First-principles data

At the r2SCAN meta-GGA level, kurgantaite (SrCaB5O9Cl·H2O) shows a conduction-band effective mass of 0.56 m₀.

At the r2SCAN meta-GGA level, tristrontium tungstate in C2/m, No. 12 shows a conduction-band effective mass of 1.10 m₀.